Computed values

cadmium mercury tin selenide CdHgSn₂Se₂ in Pm by PBEsol => mass density 7.676 g/cc, average nearest-neighbor distance 2.838 angstrom, average distance from Hg to its 6 nearest neighbors 3.012 angstrom, average distance from Cd to its 6 nearest neighbors 2.959 angstrom
La₂Zn₂AlGa intermetallic in Cm by r²SCAN => mass density 6.153 g/cc, average nearest-neighbor distance 2.804 angstrom, a-axis length 10.79 angstrom, b-axis length 4.651 angstrom, length of lattice vector c 7.602 angstrom, ∠(a, c) of the conventional cell 134.4 degrees
lithium niobium selenide LiNbSe₃ in R3c by r²SCAN => mass density 4.974 g/cc, average nearest-neighbor distance 2.471 angstrom, a-axis length 6.617 angstrom, length of lattice vector c 17.79 angstrom, mean Se-site bond distance (CN = 4) 2.667 angstrom
MgO in F-43m by r²SCAN => mass density 2.815 g/cc, average nearest-neighbor distance 1.976 angstrom, a-axis length 4.564 angstrom, shortest Mg–X distance (X any atom) 1.976 angstrom [experiment: MgO (periclase, Fm-3m): density = 3.6 g/cm³ (298 K)]
Ti2ZnGa in P4/mmm by r²SCAN => mass density 6.267 g/cc, average nearest-neighbor distance 2.778 angstrom, a-axis length 2.796 angstrom, length of lattice vector c 7.825 angstrom, mean Ga-site bond distance (CN = 12) 2.782 angstrom
VTa₂Si₂Ge in Cmmm by r²SCAN => mass density 9.931 g/cc, average nearest-neighbor distance 2.523 angstrom, a-axis length 3.489 angstrom, b-axis length 4.620 angstrom, length of lattice vector c 11.24 angstrom, mean Ta-site bond distance (CN = 12) 2.849 angstrom
aluminum zirconium nitride Al₂ZrN₂ in R3̄m by r²SCAN+D3(BJ) => mass density 5.009 g/cc, average nearest-neighbor distance 2.028 angstrom, a-axis length 2.976 angstrom, length of lattice vector c 22.47 angstrom, mean Al-site bond distance (CN = 3) 1.939 angstrom
CoSn intermetallic in Cmcm by r²SCAN => mass density 8.833 g/cc, average nearest-neighbor distance 2.576 angstrom, a-axis length 3.851 angstrom, b-axis length 6.677 angstrom, length of lattice vector c 5.195 angstrom, mean Sn-site bond distance (CN = 10) 2.913 angstrom
ZnHgSeTe in Cm by PBEsol => mass density 6.939 g/cc, average nearest-neighbor distance 2.573 angstrom, a-axis length 7.417 angstrom, b-axis length 4.301 angstrom, length of lattice vector c 14.18 angstrom, ∠(a, c) of the conventional cell 90.03 degrees
InCuC₄N₄ in P4̄3m by r²SCAN => mass density 2.127 g/cc, average nearest-neighbor distance 1.332 angstrom, a-axis length 6.042 angstrom, mean In-site bond distance (CN = 4) 2.150 angstrom
hafnium zirconium indium nitride HfZrInN in P3̄m1 by r²SCAN => mass density 9.674 g/cc, average nearest-neighbor distance 2.466 angstrom, a-axis length 3.265 angstrom, length of lattice vector c 14.82 angstrom, mean Zr-site bond distance (CN = 3) 2.271 angstrom
L12 Cu₃Pt, uniaxially strained by +2% along [110] by r²SCAN => mass density 12.74 g/cc, average nearest-neighbor distance 2.599 angstrom, minimum first-shell distance around Cu 2.599 angstrom, first-shell Cu bond distance (max.) 2.657 angstrom, mean strain normal to the load axis -0.693 %
titanium nickel silicide TiNiSi in P6̄2m by r²SCAN => mass density 5.757 g/cc, average nearest-neighbor distance 2.412 angstrom, a-axis length 6.057 angstrom, length of lattice vector c 3.667 angstrom, mean Ni-site bond distance (CN = 12) 2.629 angstrom
yttrium titanium indium carbide YTi₂InC in P4/mmm by r²SCAN => mass density 5.785 g/cc, average nearest-neighbor distance 2.387 angstrom, a-axis length 4.326 angstrom, length of lattice vector c 4.777 angstrom, mean Y-site bond distance (CN = 2) 2.389 angstrom
SnC₅Si₂ in Amm2 by r²SCAN => mass density 3.778 g/cc, average nearest-neighbor distance 1.644 angstrom, a-axis length 2.839 angstrom, b-axis length 7.708 angstrom, length of lattice vector c 9.436 angstrom, mean C-site bond distance (CN = 4) 1.925 angstrom
scandium gallium aluminum nitride Sc₃Ga₂Al₂N₇ in R3̄m by HSE06 => mass density 5.131 g/cc, average nearest-neighbor distance 2.132 angstrom, a-axis length 3.034 angstrom, length of lattice vector c 51.93 angstrom, mean Ga-site bond distance (CN = 6) 2.132 angstrom